Calculated properties

According to rVV10, C14H12N2O4 (space group P-1) (P = 1.5 GPa) (remark: doubtful: two programs disagree under rVV10) has a direction-averaged hole mass mh (harmonic mean) of 3.544 mₑ. At the optB88-vdW level, Cd6Se5Te3Zn2 (space group P3m1) (+2.25% shear, axes [0001] and [1-100]) (remark: doubtful: the gap is so narrow that the bands may be crossed or inverted) shows a calculated band gap Eg of 0.06 eV. According to SCAN+rVV10, cuprous cyanide (CuCN) (space group P6mm) has a cell volume per atom of 14.5 Å^3/atom. At the HSE06 level, Ag7Zn3 (space group C2/m) (biaxially strained by -1% in the (001) plane) shows an electronic density of states near the Fermi level (within about 0.2 eV) of 0.226 states/eV per atom, an energy difference ΔE with respect to the unstrained lattice of 1.169 meV atom⁻¹ and an average in-plane stress (tensile positive) of -1.088 GPa. According to HSE06, AlAsHf2Ni2 (space group I-42d) (+1% uniaxial strain parallel to [001]) has an average Poisson strain of -0.252 %. According to r2SCAN, B20 PtAl (space group P213) (-1.6% uniaxial strain along [001]) has a cell volume per atom of 14.4 Å^3/atom. At the HSE06 level, Ag2HfO6W (space group Fm-3m) shows a calculated smallest valence-to-conduction band gap at the same k-point of 3.087 eV and a direction-averaged hole mass mh (harmonic mean) of 1.583 mₑ. At the LDA level, UAg2Si2 (space group I4/mmm) shows an electronic density of states near the Fermi level (within about 0.4 eV) of 1.518 states/eV per atom and a largest atomic spin magnetic moment of 2.091 μB. At the LDA level, CsLiNaSb (space group P2_1/m) shows a calculated smallest valence-to-conduction band gap at the same k-point of 0.972 eV. At the LDA level, IrMn (space group P4/mmm) (biaxially strained by +0.5% in the (001) plane) shows an electronic density of states near the Fermi level (within about 0.4 eV) of 0.992 states/eV per atom, a largest atomic spin magnetic moment of 1.595 μB, a MCA energy (positive for easy-axis anisotropy) of 0.304 meV atom⁻¹, a volumetric magnetocrystalline anisotropy Kmc (positive for easy axis, negative for easy plane) of 3.948 MJ/m³, an orbital magnetic moment μL of the most magnetic species of 0.041 μB and an energy difference ΔE with respect to the unstrained lattice of 1.044 meV atom⁻¹. At the r2SCAN level, Ag4La3Pd4 (space group Immm) shows a Debye temperature from elastic constants of 177.3 K. At the SevenNet-0 (machine-learned potential) level, GaMnSr (space group P4/nmm) shows a compression modulus of 31 GPa. According to PBEsol, CrRh6Sn (space group P4/mmm) has a magnetic moment per atom of 0.08 μB/atom. According to r2SCAN, S6Se2TiW3 (space group R-3m) has an electronic density of states near the Fermi level (within about 0.4 eV) of 0.530 states/eV per atom. At the r²SCAN+D3(BJ) level, niobium disulphide (NbS2) (space group R-3m) (+1.5% uniaxial strain parallel to [1-100]) shows a cell volume per atom of 20.0 Å^3/atom. According to PBEsol, La4N4NiPd (space group Cmmm) (biaxially strained by +2.4% in the (001) plane) has an electronic density of states near the Fermi level (within about 0.2 eV) of 0.227 states/eV per atom, an energy difference ΔE with respect to the unstrained lattice of 14.60 meV atom⁻¹ and an average in-plane stress (tensile positive) of 5.564 GPa.